DFT results

formula  space group  case  functional  remark  result
MoHfC2  P-3m1  -  DFT-r2SCAN  -  electronic density of states near the Fermi level (within about 0.2 eV) 0.285 states/eV per atom; ⟨vF⟩ 3.920 10⁵ m/s
ZrGa3  I4/mmm  -  DFT-r2SCAN  -  electronic density of states near the Fermi level (within about 0.2 eV) 0.255 states/eV per atom; ⟨vF⟩ 8.033 10⁵ m/s
tetragonal SrCuNiAs₂  #119  +1.5% biaxial strain in the (110) plane  DFT-PBE  -  electronic density of states near the Fermi level (within about 0.2 eV) 0.478 states/eV per atom
PtPdSi2  Pmn21  -1.6% biaxial strain in the (001) plane  DFT (LDA)  -  electronic density of states near the Fermi level (within about 0.2 eV) 0.238 states/eV per atom; E_strain 6.509 meV atom⁻¹; average in-plane stress (tensile positive) -4.551 GPa
trigonal Hf₃CN₂  #164  -  DFT-PBE  -  electronic density of states near the Fermi level (within about 0.2 eV) 0.259 states/eV per atom
monoclinic Cu₃Al₅  #6  -  WC  -  electronic density of states near the Fermi level (within about 0.2 eV) 0.301 states/eV per atom
tetragonal SrPbNb₂O₆  #123  -  vdW-DF-cx  -  electronic density of states near the Fermi level (within about 0.2 eV) 0.315 states/eV per atom
monoclinic TaW₇  #12  -  DFT-PBEsol  -  electronic density of states near the Fermi level (within about 0.2 eV) 0.389 states/eV per atom
rhombohedral TiAl  #166  -  LAK  -  electronic density of states near the Fermi level (within about 0.2 eV) 1.001 states/eV per atom; ⟨vF⟩ 3.034 10⁵ m/s
tetragonal Sn₂Al₅  #139  -  DFT-PBEsol  -  electronic density of states near the Fermi level (within about 0.2 eV) 0.440 states/eV per atom
AlMoN2  P-3m1  at 3 GPa  DFT-PBEsol  -  electronic density of states near the Fermi level (within about 0.2 eV) 0.274 states/eV per atom; ⟨vF⟩ 6.617 10⁵ m/s
tetragonal Fe₂Pt₃Ni₃  #99  -2% uniaxial strain along [001]  AM05  -  electronic density of states near the Fermi level (within about 0.2 eV) 0.907 states/eV per atom; spin polarization near EF -53.93 %; largest local magnetic moment (spin contribution) 2.987 μB
PtPdNi2Si4  Pm  +2.25% uniaxial strain along [010]  DFT-r2SCAN  -  electronic density of states near the Fermi level (within about 0.2 eV) 0.215 states/eV per atom
BiVSe4  Cmmm  -  DFT-PBEsol  -  electronic density of states near the Fermi level (within about 0.2 eV) 0.739 states/eV per atom; spin polarization near EF 39.42 %; largest local magnetic moment (spin contribution) 0.968 μB
tetragonal SrTi₂ZrO₆  #123  -  DFT-PBE  -  electronic density of states near the Fermi level (within about 0.2 eV) 0.484 states/eV per atom
Mg3Cu3P4  P-43m  -  DFT (LDA)  -  electronic density of states near the Fermi level (within about 0.2 eV) 0.488 states/eV per atom
monoclinic Ti₃VSi₄  #6  -  DFT-PBE  -  electronic density of states near the Fermi level (within about 0.2 eV) 0.554 states/eV per atom
rock-salt HfC  #225  +0.5% biaxial strain in the (001) plane  DFT-r2SCAN  -  electronic density of states near the Fermi level (within about 0.2 eV) 0.130 states/eV per atom
trigonal MoSiC₂  #156  -  DFT-PBEsol  doubtful  electronic density of states near the Fermi level (within about 0.2 eV) 0.282 states/eV per atom
trigonal FeNi₂O₃  #164  +0.8% biaxial strain in the (10-10) plane  r²SCAN+rVV10  not the ground state  electronic density of states near the Fermi level (within about 0.2 eV) 0.440 states/eV per atom; spin polarization near EF -100 %; largest local magnetic moment (spin contribution) 3.733 μB
RuRh  R-3m  -  PW91  -  electronic density of states near the Fermi level (within about 0.2 eV) 0.999 states/eV per atom; ⟨vF⟩ 6.257 10⁵ m/s
MoReS₂Se₂  -  freestanding sheet  MS2  -  electronic density of states near the Fermi level (within about 0.2 eV) 0.500 states/eV per atom
Heusler MnCo₂Sb  -  -  DFT-PBE  doubtful  electronic density of states near the Fermi level (within about 0.2 eV) 0.325 states/eV per atom; spin polarization near EF 42.17 %
hexagonal CaGa₂  #194  +1% biaxial strain in the (0001) plane  revTPSS  -  electronic density of states near the Fermi level (within about 0.2 eV) 0.133 states/eV per atom